{"compound": "C18H14N2O2S2", "space_group": "P21/c, #14", "method": "r2SCAN+rVV10", "electrons per atom (filled shells, N 2p)": 3.5, "band centre from the valence band top (filled shells, N 2p) [eV]": -4.63, "electrons per atom (filled shells, S 3p)": 3.8, "band centre from the valence band top (filled shells, S 3p) [eV]": -4.25}
{"compound": "C12H6N18ORb2", "space_group": "C2/c", "method": "r2SCAN+rVV10", "formation energy [eV per atom]": -0.12}
{"compound": "Bi2ZnSr2", "space_group": "Pbcm, #57", "method": "DFT-HSE06", "calculated band gap [eV]": 0.64}
{"compound": "SnSbTe4", "space_group": "C2/m", "method": "r2SCAN+rVV10", "elastic constant (C46) [GPa]": -11.2}
{"compound": "C14 Laves phase Tc2Zr", "method": "DFT-r2SCAN", "width of hyperbolic range [eV]": 0.00, "mean interband ε2 from 800 to 2500 nm": 62}
{"compound": "Ba2VO4", "space_group": "Pnma", "method": "r2SCAN+U", "site moments (V) [μB]": 0.69}
{"compound": "Mg2IrPd", "space_group": "P4/mmm", "system": "193Ir Mössbauer spectrum", "method": "DFT-r2SCAN", "isomer shift against Ir metal (Ir) [mm/s]": -0.46}
{"compound": "GeMoO4", "space_group": "I41md", "method": "r2SCAN+U", "electron density of states mass [m_e]": 0.62, "effective density of conduction states at 300 K [per cm³]": 1.2e+19, "distance to the next conduction band of its spin [eV]": 1.29, "distance to the conduction bottom of the other spin [eV]": 1.29, "hole mass [m_e]": 2.8, "hole density of states mass [m_e]": 4.3}
{"compound": "In2AuNi", "space_group": "Imm2, #44", "method": "DFT-r2SCAN", "states at the Fermi level [per eV per atom]": 0.42}
{"compound": "Cu4Pt2Sr3", "space_group": "C2/m, #12", "method": "DFT-r2SCAN", "unscreened plasma energy of free electrons [eV]": 3.95, "least unscreened plasma energy over polarisations [eV]": 3.25, "lowest plasmon [eV]": 7.31, "sunlight absorbed by an opaque piece [%]": 49, "daylight through a 10 nm film [%]": 37, "width of hyperbolic range [eV]": 0.00}
{"compound": "Ni4TiHf", "space_group": "F-43m, #216", "method": "DFT-r2SCAN", "nearest neighbours (Ni–Ni) [Å]": 2.38, "nearest neighbours (Hf–Ni) [Å]": 2.80, "nearest neighbours (Ti–Ni) [Å]": 2.80}
{"compound": "Mg2BN2Cl", "space_group": "Pbca", "method": "DFT-r2SCAN", "bulk modulus [GPa]": 78}
{"compound": "MnCaB4", "space_group": "Pbam, #55", "method": "DFT-r2SCAN", "plasma frequency [eV]": 1.53, "rms Fermi velocity [×10⁵ m/s]": 2.51, "resistivity times mean free path [×10⁻¹⁶ Ω m²]": 55.1, "lowest plasma frequency [eV]": 1.43, "highest plasma frequency [eV]": 1.60, "resistivity times mean free path along best axis [×10⁻¹⁶ Ω m²]": 49.3}
{"compound": "La4GaSbN", "space_group": "Cmcm", "method": "r2SCAN+rVV10", "quadrupole coupling size (Sb) [MHz]": 123, "highest NQR line (Sb) [MHz]": 36.2, "field gradient Vzz (N) [×10²¹ V/m²]": 3.86, "field gradient's asymmetry (N)": 0.04, "quadrupole coupling size (N) [MHz]": 1.91, "highest NQR line (N) [MHz]": 1.45}
{"compound": "Zn2Cu6Pt", "space_group": "C2/m, #12", "method": "DFT-r2SCAN", "states at the Fermi level per eV per atom of its element (Pt 5d)": 0.22, "states at the Fermi level per eV per atom of its element (Cu 3d)": 0.090, "states at the Fermi level per eV per atom of its element (Zn 3d)": 0.008}
{"compound": "MoPt9Cu2", "space_group": "P4/mmm", "method": "DFT-r2SCAN", "remark": "metallic, and in good metals electrons carry most of the heat", "bulk over shear modulus": 2.85, "longitudinal sound speed [km/s]": 4.50, "transverse sound speed [km/s]": 2.20, "mean sound speed [km/s]": 2.47, "Debye temperature [K]": 300, "minimum lattice thermal conductivity [W/(m K)]": 0.83}